Computed values

| crystal | case | theory | remark | ligand uptake energy (negative = exothermic) [eV] |
|---|---|---|---|---|
| LiF(100) surface | reaction Li* + F* + SiI4(g) → LiI* + SiFI3(g) at a top Li atom (originally bonded to 5 F), 1.18 nm² slab cell | HSE06-D3(BJ)//r2SCAN+rVV10 | not checked against measurements | -0.25 |